Simulation summary

rupture of the Sn–N bond of Sn(OH)3-NHSn(OH)3 (a molecular model of the oxidised surface of tin nitride) by the OH⁻ anion in water, 3 further explicit waters, etchant at 1 mol/L, hydrolysis by ωB97M-V/SMD//B3LYP-D4 (remark: this method missed its lab check; includes the metal's uptake of water; the metal may hold too few waters; forms with a further bridge, which can be much lower, were left out) => Gibbs energy of the reactant complex relative to the separated reactants (25 °C) -157.0 kJ/mol, Gibbs energy of the transition state relative to the separated reactants (Sn-N breaks, 25 °C) -93.9 kJ/mol, Gibbs energy of the product complex relative to the separated reactants (25 °C) -157.3 kJ/mol
aqueous cleavage of the Si-O bond of Si(OH)3-OAs(OH)2 (a cluster model of arsenic-doped oxide) by H3PO4 with H3O⁺, 3 further explicit waters, etchant at 1 mol/L, its parts already together, associative path by ωB97M-V/SMD//B3LYP-D4 (remark: this method missed its lab check; a structure keeps a stray imaginary mode) => Gibbs energy of the reactant complex relative to the separated reactants (25 °C) 13.1 kJ/mol
the aqueous cleavage of the Si-N bond of SiF3-NHCH3 (a cluster model of SiCN) by water (helped by H3PO4), 3 further explicit waters, etchant at 1 mol/L, associative path by r2SCAN-D4/SMD//B3LYP-D4 (remark: this method missed its lab check) => Gibbs energy of the reactant complex relative to the separated reactants (25 °C) 22.8 kJ/mol, Gibbs energy of the first intermediate relative to the separated reactants (adduct, 25 °C) -2.4 kJ/mol, Gibbs energy of the second transition state relative to the separated reactants (2 H transfers, 25 °C) 5.1 kJ/mol, Gibbs energy of the second intermediate relative to the separated reactants (adduct, 25 °C) -55.7 kJ/mol, Gibbs energy of the third transition state relative to the separated reactants (Si-O forms, 25 °C) -31.6 kJ/mol, Gibbs energy of the third intermediate relative to the separated reactants (adduct, 25 °C) -68.0 kJ/mol
hydrolysis of the Si–F bond of Si(OH)3-F in water, 4 further explicit waters, in pure water, associative path by ωB97M-V/C-PCM//B3LYP-D4 (remark: this method missed its lab check) => Gibbs energy of the reactant complex relative to the separated reactants (25 °C) 10.1 kJ/mol, Gibbs energy of the first transition state relative to the separated reactants (Si-O forms, 25 °C) 43.3 kJ/mol, Gibbs energy of the first intermediate relative to the separated reactants (adduct, 25 °C) 33.4 kJ/mol, Gibbs energy of the second intermediate relative to the separated reactants (adduct, 25 °C) 54.1 kJ/mol, Gibbs energy of the third transition state relative to the separated reactants (Si-F breaks, 25 °C) 83.9 kJ/mol, Gibbs energy of the product complex relative to the separated reactants (25 °C) 35.7 kJ/mol
the aqueous oxidation of the Ge-H bond of GeH(SiH3)2-H (a cluster model of SiGe) by H2O2 with NH3, 3 further explicit waters, etchant at 1 mol/L, its parts already together, one-step oxidation by ωB97M-V/SMD//B3LYP-D4 (remark: this method missed its lab check) => Gibbs energy of the reactant complex relative to the separated reactants (25 °C) 28.7 kJ/mol, Gibbs energy of the product complex relative to the separated reactants (25 °C) -327.9 kJ/mol
Zr–O bond cleavage in Zr(OH)F2-OZr(OH)3 (a cluster model of ZrO2) by HF2⁻ in aqueous solution, 3 further explicit waters, etchant at 1 mol/L, a path on which the metal first binds the new group by PBE0-D3(BJ)/SMD//B3LYP-D4 (remark: this method missed its lab check; includes the metal's uptake of water; the metal may hold too few waters; forms with a further bridge, which can be much lower, were left out) => Gibbs energy of the reactant complex relative to the separated reactants (25 °C) -60.2 kJ/mol, Gibbs energy of the first transition state relative to the separated reactants (Zr-F forms and H transfer, 25 °C) -43.4 kJ/mol, Gibbs energy of the first intermediate relative to the separated reactants (with the bond whole and a new group other than water on the metal, 25 °C) -105.2 kJ/mol, Gibbs energy of the second transition state relative to the separated reactants (Zr-F forms, Zr-O breaks and H transfer, 25 °C) -72.1 kJ/mol, Gibbs energy of the second intermediate relative to the separated reactants (with the bond whole and a new group other than water on the metal, 25 °C) -131.7 kJ/mol, Gibbs energy of the third transition state relative to the separated reactants (Zr-O breaks, 25 °C) -85.4 kJ/mol
Si–N bond cleavage in SiF3-NHBH2 (a cluster model of SiBN) by HF together with H3O⁺ in aqueous solution, 3 further explicit waters, etchant at 1 mol/L, its parts already together, associative path by LC-ωPBE-D3(BJ)/SMD//B3LYP-D4 (remark: this method missed its lab check) => Gibbs energy of the reactant complex relative to the separated reactants (25 °C) 29.6 kJ/mol, Gibbs energy of the first transition state relative to the separated reactants (Si-F forms and H transfer, 25 °C) 44.2 kJ/mol, Gibbs energy of the first intermediate relative to the separated reactants (adduct, 25 °C) 37.3 kJ/mol, Gibbs energy of the second transition state relative to the separated reactants (H transfer, 25 °C) 59.7 kJ/mol, Gibbs energy of the second intermediate relative to the separated reactants (adduct, 25 °C) 17.0 kJ/mol, Gibbs energy of the product complex relative to the separated reactants (25 °C) -20.4 kJ/mol
W–O bond cleavage in WO2(OH)-OWO2OH (a cluster model of WO3) by HF in aqueous solution, 2 further explicit waters, etchant at 1 mol/L, a path on which the metal first binds the new group by PBE0-D3(BJ)/SMD//B3LYP-D4 (remark: this method missed its lab check; includes the metal's uptake of water; the metal may hold too few waters; forms with a further bridge, which can be much lower, were left out) => Gibbs energy of the reactant complex relative to the separated reactants (25 °C) -3.6 kJ/mol, Gibbs energy of the first transition state relative to the separated reactants (W-F forms and H transfer, 25 °C) 6.9 kJ/mol, Gibbs energy of the first intermediate relative to the separated reactants (with the bond whole and a new group other than water on the metal, 25 °C) -33.5 kJ/mol, Gibbs energy of the second transition state relative to the separated reactants (2 H transfers, 25 °C) 9.3 kJ/mol, Gibbs energy of the second intermediate relative to the separated reactants (with the bond whole and a new group other than water on the metal, 25 °C) -11.9 kJ/mol, Gibbs energy of the product complex relative to the separated reactants (25 °C) -14.7 kJ/mol
H3O⁺-mediated Si–Ge bond hydrolysis in SiH(GeH3)2–GeH3 (SiGe cluster model) in aqueous solution, 3 further explicit waters, etchant at 1 mol/L, direct path with no adduct by ωB97M-V/C-PCM//B3LYP-D4 (remark: this method missed its lab check; probably too high, as the hydronium must stay beside the bond) => Gibbs energy of the reactant complex relative to the separated reactants (25 °C) 51.9 kJ/mol, Gibbs energy of the transition state relative to the separated reactants (Si-O forms, Si-Ge breaks and 2 H transfers, 25 °C) 193.2 kJ/mol, Gibbs energy of the product complex relative to the separated reactants (25 °C) 17.9 kJ/mol
aqueous cleavage of the Si-Si bond of Si(OH)2-Si on an edge of a ten-atom silicon cage capped with H, as on a (100) face (a cluster model of silicon), by water (helped by H3PO4), 3 further explicit waters, etchant at 1 mol/L, associative path by PBE0-D3(BJ)/SMD//B3LYP-D4 (remark: this method missed its lab check) => Gibbs energy of the reactant complex relative to the separated reactants (25 °C) 8.7 kJ/mol, Gibbs energy of the first transition state relative to the separated reactants (Si-O forms, 25 °C) 68.7 kJ/mol, Gibbs energy of the first intermediate relative to the separated reactants (adduct, 25 °C) 63.7 kJ/mol, Gibbs energy of the second transition state relative to the separated reactants (Si-Si breaks and H transfer, 25 °C) 79.8 kJ/mol, Gibbs energy of the second intermediate relative to the separated reactants (with the bond broken and a new group on the center, 25 °C) 70.6 kJ/mol, Gibbs energy of the third transition state relative to the separated reactants (H transfer, 25 °C) 66.2 kJ/mol
the aqueous cleavage of the Si-H bond of SiH2(NH2)-H (a cluster model of hydrogen-rich nitride or polysilazane) by HF2⁻, 3 further explicit waters, etchant at 1 mol/L, associative path by DLPNO-CCSD(T)/CBS//B3LYP-D4 plus ωB97M-V/SMD solvation (remark: this method missed its lab check) => Gibbs energy of the reactant complex relative to the separated reactants (25 °C) 34.5 kJ/mol, Gibbs energy of the first transition state relative to the separated reactants (Si-F forms, 25 °C) 43.6 kJ/mol, Gibbs energy of the first intermediate relative to the separated reactants (adduct, 25 °C) -29.9 kJ/mol, Gibbs energy of the second transition state relative to the separated reactants (Si-F forms, 25 °C) 8.6 kJ/mol, Gibbs energy of the second intermediate relative to the separated reactants (adduct, 25 °C) -13.8 kJ/mol, Gibbs energy of the third transition state relative to the separated reactants (Si-H breaks, 25 °C) 41.6 kJ/mol
aqueous cleavage of the Ge-Ge bond of Ge(OH)2-Ge on an edge of a ten-atom cage cut from germanium and capped with H, as on a (100) face (a cluster model of germanium) by HF2⁻, 3 further explicit waters, etchant at 1 mol/L, associative path by PBE0-D3(BJ)/SMD//B3LYP-D4 (remark: this method missed its lab check) => Gibbs energy of the reactant complex relative to the separated reactants (25 °C) 16.3 kJ/mol, Gibbs energy of the first transition state relative to the separated reactants (Ge-F forms and H transfer, 25 °C) 51.8 kJ/mol, Gibbs energy of the first intermediate relative to the separated reactants (adduct, 25 °C) 44.9 kJ/mol, Gibbs energy of the second transition state relative to the separated reactants (Ge-Ge breaks and H transfer, 25 °C) 106.9 kJ/mol, Gibbs energy of the second intermediate relative to the separated reactants (with the bond broken and a new group on the center, 25 °C) 97.8 kJ/mol, Gibbs energy of the third transition state relative to the separated reactants (2 H transfers, 25 °C) 113.1 kJ/mol
aqueous cleavage of the Si-O bond of Si(OSi(OH)3)F2-OSi(OH)3 (a cluster model of SiO2) by water (helped by H3PO4), 3 further explicit waters, etchant at 1 mol/L, associative path by PBE0-D3(BJ)/SMD//B3LYP-D4 (remark: this method missed its lab check) => Gibbs energy of the reactant complex relative to the separated reactants (25 °C) -12.9 kJ/mol, Gibbs energy of the first transition state relative to the separated reactants (Si-O forms, 25 °C) 31.3 kJ/mol, Gibbs energy of the first intermediate relative to the separated reactants (adduct, 25 °C) 26.9 kJ/mol, Gibbs energy of the second transition state relative to the separated reactants (H transfer, 25 °C) 43.3 kJ/mol, Gibbs energy of the second intermediate relative to the separated reactants (adduct, 25 °C) 32.3 kJ/mol, Gibbs energy of the third intermediate relative to the separated reactants (adduct, 25 °C) 35.1 kJ/mol
splitting of Si(OH)3-GeH3 (model cluster for SiGe) at its Si–Ge bond by the OH⁻ anion together with the N(CH3)4⁺ cation in aqueous medium, 3 further explicit waters, etchant at 1 mol/L, its parts already together, associative path by PBE0-D3(BJ)/SMD//B3LYP-D4 (remark: this method missed its lab check) => Gibbs energy of the reactant complex relative to the separated reactants (25 °C) -26.1 kJ/mol, Gibbs energy of the first transition state relative to the separated reactants (Si-O forms, 25 °C) 36.3 kJ/mol, Gibbs energy of the first intermediate relative to the separated reactants (adduct, 25 °C) 2.6 kJ/mol, Gibbs energy of the second transition state relative to the separated reactants (Si-Ge breaks, 25 °C) 5.8 kJ/mol, Gibbs energy of the second intermediate relative to the separated reactants (with the bond broken and a new group on the center, 25 °C) -50.8 kJ/mol, Gibbs energy of the third transition state relative to the separated reactants (H transfer, 25 °C) -34.8 kJ/mol
SiON wet-etch step in which OH⁻ cleaves the Si-O bond of the model cluster Si(OH)3-OSi(NH2)3 in water, 3 further explicit waters, etchant at 1 mol/L, associative path by LC-ωPBE-D3(BJ)/SMD//B3LYP-D4 (remark: this method missed its lab check) => Gibbs energy of the reactant complex relative to the separated reactants (25 °C) -5.5 kJ/mol, Gibbs energy of the first transition state relative to the separated reactants (Si-O forms, 25 °C) 53.6 kJ/mol, Gibbs energy of the intermediate relative to the separated reactants (adduct, 25 °C) 16.8 kJ/mol, Gibbs energy of the second transition state relative to the separated reactants (Si-O breaks, 25 °C) 37.1 kJ/mol, Gibbs energy of the product complex relative to the separated reactants (25 °C) -1.2 kJ/mol
the aqueous cleavage of the Si-Si bond of SiF3-Si(SiH3)2GeH3 (a cluster model of SiGe) by HF2⁻, 3 further explicit waters, etchant at 1 mol/L, associative path by ωB97M-V/SMD//B3LYP-D4 (remark: this method missed its lab check) => Gibbs energy of the reactant complex relative to the separated reactants (25 °C) 16.5 kJ/mol, Gibbs energy of the first intermediate relative to the separated reactants (adduct, 25 °C) -15.9 kJ/mol, Gibbs energy of the second transition state relative to the separated reactants (Si-F forms and H transfer, 25 °C) 2.4 kJ/mol, Gibbs energy of the second intermediate relative to the separated reactants (adduct, 25 °C) -14.7 kJ/mol, Gibbs energy of the third transition state relative to the separated reactants (Si-Si breaks, 25 °C) 12.1 kJ/mol, Gibbs energy of the third intermediate relative to the separated reactants (with the bond broken and a new group on the center, 25 °C) -7.6 kJ/mol
the aqueous cleavage of the Si-N bond of Si(CH3)(OH)2-NHSiH3 (a cluster model of SiCN) by H2PO4⁻, 3 further explicit waters, etchant at 1 mol/L, associative path by LC-ωPBE-D3(BJ)/SMD//B3LYP-D4 (remark: this method missed its lab check) => Gibbs energy of the reactant complex relative to the separated reactants (25 °C) 10.5 kJ/mol, Gibbs energy of the first transition state relative to the separated reactants (Si-O forms, 25 °C) 65.3 kJ/mol, Gibbs energy of the intermediate relative to the separated reactants (adduct, 25 °C) 19.2 kJ/mol, Gibbs energy of the second transition state relative to the separated reactants (Si-N breaks, 25 °C) 23.2 kJ/mol, Gibbs energy of the product complex relative to the separated reactants (25 °C) -16.4 kJ/mol
H3O⁺-promoted hydrolysis of the Si–O bond in the Ga silicate model cluster SiF3-OGa(OH)2(H2O) in water, 3 further explicit waters, etchant at 1 mol/L, associative path by ωB97M-V/C-PCM//B3LYP-D4 (remark: this method missed its lab check; includes the metal's uptake of water; the metal may hold too few waters; forms with a further bridge, which can be much lower, were left out) => Gibbs energy of the reactant complex relative to the separated reactants (25 °C) -20.2 kJ/mol, Gibbs energy of the first transition state relative to the separated reactants (Si-O forms, 25 °C) 10.9 kJ/mol, Gibbs energy of the first intermediate relative to the separated reactants (adduct, 25 °C) 0.6 kJ/mol, Gibbs energy of the second intermediate relative to the separated reactants (adduct, 25 °C) -7.7 kJ/mol, Gibbs energy of the third transition state relative to the separated reactants (2 H transfers, 25 °C) 15.9 kJ/mol, Gibbs energy of the third intermediate relative to the separated reactants (adduct, 25 °C) -10.6 kJ/mol
[B(OH)3-OSiH3]⁻ B-O bond cleaved by HF in water (cluster model of borosilicate glass), 3 further explicit waters, etchant at 1 mol/L, dissociative path by ωB97M-V/SMD//B3LYP-D4 (remark: this method missed its lab check) => Gibbs energy of the reactant complex relative to the separated reactants (25 °C) 2.1 kJ/mol, Gibbs energy of the first transition state relative to the separated reactants (B-O breaks, 25 °C) 20.4 kJ/mol, Gibbs energy of the intermediate relative to the separated reactants (with the bond broken and nothing in its place, 25 °C) -24.1 kJ/mol, Gibbs energy of the second transition state relative to the separated reactants (B-F forms, 25 °C) 8.7 kJ/mol, Gibbs energy of the product complex relative to the separated reactants (25 °C) -10.4 kJ/mol
cleavage of the Sn–O bond between Sn(OH)3 and OGa(OH)2(H2O) by HF2⁻ in aqueous solution (cluster model, In/Ga/Zn/Sn oxide such as IGZO or ITO), 3 further explicit waters, etchant at 1 mol/L, a path on which the metal first binds the new group by ωB97M-V/C-PCM//B3LYP-D4 (remark: this method missed its lab check; includes the metal's uptake of water; the metal may hold too few waters; forms with a further bridge, which can be much lower, were left out) => Gibbs energy of the reactant complex relative to the separated reactants (25 °C) -81.4 kJ/mol, Gibbs energy of the first transition state relative to the separated reactants (Sn-F forms and H transfer, 25 °C) -42.3 kJ/mol, Gibbs energy of the second transition state relative to the separated reactants (Sn-O breaks, 25 °C) -66.2 kJ/mol
the aqueous oxidation of the Ge-Si bond of Ge(SiH3)3-SiH3 (a cluster model of SiGe) by H2O2 with F⁻, 3 further explicit waters, etchant at 1 mol/L, its parts already together, multistep oxidation by ωB97M-V/SMD//B3LYP-D4 (remark: this method missed its lab check) => Gibbs energy of the reactant complex relative to the separated reactants (25 °C) 21.5 kJ/mol, Gibbs energy of the first transition state relative to the separated reactants (Si-F forms, 25 °C) 54.4 kJ/mol, Gibbs energy of the intermediate relative to the separated reactants (with the bond whole, 25 °C) 28.9 kJ/mol, Gibbs energy of the second transition state relative to the separated reactants (Ge-O forms, Si-O forms, Ge-Si breaks and O-O breaks, 25 °C) 83.7 kJ/mol, Gibbs energy of the product complex relative to the separated reactants (25 °C) -371.5 kJ/mol
Si–O bond cleavage in Si(OSiH3)2(OCH3)-OSiH3 (a cluster model of SiO2) by H3PO4 in aqueous solution, 3 further explicit waters, etchant at 1 mol/L, associative path by ωB97M-V/C-PCM//B3LYP-D4 (remark: this method missed its lab check) => Gibbs energy of the reactant complex relative to the separated reactants (25 °C) 26.6 kJ/mol, Gibbs energy of the first transition state relative to the separated reactants (Si-O forms, 25 °C) 55.3 kJ/mol, Gibbs energy of the first intermediate relative to the separated reactants (adduct, 25 °C) 50.3 kJ/mol, Gibbs energy of the second transition state relative to the separated reactants (H transfer, 25 °C) 76.2 kJ/mol, Gibbs energy of the second intermediate relative to the separated reactants (adduct, 25 °C) 66.2 kJ/mol, Gibbs energy of the third intermediate relative to the separated reactants (adduct, 25 °C) 76.4 kJ/mol
reaction in water in which the ClO⁻ anion oxidizes the Si–H bond of Si(OH)3-H, 3 further explicit waters, etchant at 1 mol/L, multistep oxidation by ωB97M-V/C-PCM//B3LYP-D4 (remark: this method missed its lab check) => Gibbs energy of the reactant complex relative to the separated reactants (25 °C) 1.7 kJ/mol, Gibbs energy of the first transition state relative to the separated reactants (Si-O forms, 25 °C) 32.6 kJ/mol, Gibbs energy of the intermediate relative to the separated reactants (adduct, 25 °C) 26.0 kJ/mol, Gibbs energy of the second transition state relative to the separated reactants (H-O forms, Si-H breaks and O-Cl breaks, 25 °C) 67.7 kJ/mol, Gibbs energy of the product complex relative to the separated reactants (25 °C) -431.9 kJ/mol
the aqueous oxidation of the Si-C bond of Si(OH)2F-CH2SiH3 (a cluster model of SiC or SiCO) by peracetic acid, 3 further explicit waters, etchant at 1 mol/L, multistep oxidation by ωB97M-V/SMD//B3LYP-D4 (remark: this method missed its lab check) => Gibbs energy of the reactant complex relative to the separated reactants (25 °C) 16.4 kJ/mol, Gibbs energy of the intermediate relative to the separated reactants (adduct, 25 °C) 63.2 kJ/mol, Gibbs energy of the product complex relative to the separated reactants (25 °C) -296.6 kJ/mol
the aqueous cleavage of the Sc-N bond of ScF2(H2O)-NHSc(OH)2(H2O) (a cluster model of ScN) by F⁻, 3 further explicit waters, etchant at 1 mol/L, a path on which the metal first binds the new group by PBE0-D3(BJ)/SMD//B3LYP-D4 (remark: this method missed its lab check; includes the metal's uptake of water; the metal may hold too few waters; forms with a further bridge, which can be much lower, were left out) => Gibbs energy of the reactant complex relative to the separated reactants (25 °C) -51.0 kJ/mol, Gibbs energy of the first transition state relative to the separated reactants (Sc-F forms, 25 °C) -11.2 kJ/mol, Gibbs energy of the intermediate relative to the separated reactants (with the bond whole and a new group other than water on the metal, 25 °C) -73.0 kJ/mol, Gibbs energy of the second transition state relative to the separated reactants (Sc-N breaks and H transfer, 25 °C) -21.0 kJ/mol, Gibbs energy of the product complex relative to the separated reactants (25 °C) -135.4 kJ/mol
Cd–Se bond cleavage in Cd(OH)(H2O)2-SeH (a cluster model of CdSe) by OH⁻ in aqueous solution, 3 further explicit waters, etchant at 1 mol/L, hydrolysis by LC-ωPBE-D3(BJ)/SMD//B3LYP-D4 (remark: this method missed its lab check; includes the metal's uptake of water; the metal may hold too few waters) => Gibbs energy of the reactant complex relative to the separated reactants (25 °C) -13.3 kJ/mol, Gibbs energy of the transition state relative to the separated reactants (Cd-Se breaks, 25 °C) 44.0 kJ/mol, Gibbs energy of the product complex relative to the separated reactants (25 °C) 29.3 kJ/mol
the aqueous oxidation of the Si-Si bond of SiF3-Si(OH)3 (a cluster model of silicon) by peracetic acid, 3 further explicit waters, etchant at 1 mol/L, multistep oxidation by r2SCAN-D4/SMD//B3LYP-D4 (remark: this method missed its lab check) => Gibbs energy of the reactant complex relative to the separated reactants (25 °C) 3.9 kJ/mol, Gibbs energy of the first transition state relative to the separated reactants (Si-O forms and H transfer, 25 °C) 13.8 kJ/mol, Gibbs energy of the intermediate relative to the separated reactants (adduct, 25 °C) -3.6 kJ/mol, Gibbs energy of the second transition state relative to the separated reactants (Si-O forms, Si-Si breaks, O-O breaks and H transfer, 25 °C) -12.9 kJ/mol, Gibbs energy of the product complex relative to the separated reactants (25 °C) -569.9 kJ/mol
the aqueous cleavage of the Si-Si bond of Si(OH)3-SiH2PH2 (a cluster model of phosphorus-doped silicon) by HF, 3 further explicit waters, etchant at 1 mol/L, associative path by DLPNO-CCSD(T)/CBS//B3LYP-D4 plus ωB97M-V/SMD solvation (remark: this method missed its lab check) => Gibbs energy of the reactant complex relative to the separated reactants (25 °C) 28.1 kJ/mol, Gibbs energy of the first transition state relative to the separated reactants (Si-F forms, 25 °C) 64.0 kJ/mol, Gibbs energy of the first intermediate relative to the separated reactants (adduct, 25 °C) 45.3 kJ/mol, Gibbs energy of the second transition state relative to the separated reactants (Si-Si breaks, 25 °C) 85.5 kJ/mol, Gibbs energy of the second intermediate relative to the separated reactants (with the bond broken and a new group on the center, 25 °C) 62.6 kJ/mol, Gibbs energy of the third transition state relative to the separated reactants (H transfer, 25 °C) 63.5 kJ/mol
aqueous-phase rupture of the Si–O linkage by the OH⁻ ion in tin silicate modeled as the cluster SiF3-OSn(OH)3, 3 further explicit waters, etchant at 1 mol/L, associative path by PBE0-D3(BJ)/SMD//B3LYP-D4 (remark: this method missed its lab check; includes the metal's uptake of water; the metal may hold too few waters; forms with a further bridge, which can be much lower, were left out) => Gibbs energy of the reactant complex relative to the separated reactants (25 °C) -90.4 kJ/mol, Gibbs energy of the first transition state relative to the separated reactants (Si-O forms and H transfer, 25 °C) -71.1 kJ/mol, Gibbs energy of the first intermediate relative to the separated reactants (adduct, 25 °C) -86.2 kJ/mol, Gibbs energy of the second transition state relative to the separated reactants (2 H transfers, 25 °C) -64.2 kJ/mol, Gibbs energy of the second intermediate relative to the separated reactants (adduct, 25 °C) -83.3 kJ/mol, Gibbs energy of the third transition state relative to the separated reactants (Si-O forms, 25 °C) -64.5 kJ/mol
acidic Ge–N hydrolysis of GeF3-NH2 (oxidized Ge nitride surface cluster) with H3O⁺(aq), 3 further explicit waters, etchant at 1 mol/L, associative path by ωB97M-V/C-PCM//B3LYP-D4 (remark: this method missed its lab check) => Gibbs energy of the reactant complex relative to the separated reactants (25 °C) 42.0 kJ/mol, Gibbs energy of the first transition state relative to the separated reactants (Ge-O forms, 25 °C) 40.6 kJ/mol, Gibbs energy of the first intermediate relative to the separated reactants (adduct, 25 °C) 25.7 kJ/mol, Gibbs energy of the second intermediate relative to the separated reactants (adduct, 25 °C) -21.0 kJ/mol, Gibbs energy of the third transition state relative to the separated reactants (Ge-O forms, 25 °C) -11.6 kJ/mol, Gibbs energy of the third intermediate relative to the separated reactants (adduct, 25 °C) -67.9 kJ/mol
the aqueous oxidation of the Si-H bond of SiH2(SiH3)-H (a cluster model of silicon) by peracetic acid with HF, 3 further explicit waters, etchant at 1 mol/L, its parts already together, one-step oxidation by r2SCAN-D4/SMD//B3LYP-D4 (remark: this method missed its lab check) => Gibbs energy of the reactant complex relative to the separated reactants (25 °C) 29.2 kJ/mol, Gibbs energy of the transition state relative to the separated reactants (Si-O forms, H-O forms, Si-H breaks, O-O breaks and H transfer, 25 °C) 101.0 kJ/mol, Gibbs energy of the product complex relative to the separated reactants (25 °C) -387.5 kJ/mol
water attack on cluster-modeled SnO2 (Sn(OH)F2-OSn(OH)3) with Sn-O bond rupture in aqueous solution, 3 further explicit waters, in pure water, hydrolysis by ωB97M-V/SMD//B3LYP-D4 (remark: this method missed its lab check; includes the metal's uptake of water; the metal may hold too few waters; forms with a further bridge, which can be much lower, were left out) => Gibbs energy of the reactant complex relative to the separated reactants (25 °C) -146.6 kJ/mol, Gibbs energy of the transition state relative to the separated reactants (Sn-O breaks, 25 °C) -95.3 kJ/mol, Gibbs energy of the product complex relative to the separated reactants (25 °C) -113.9 kJ/mol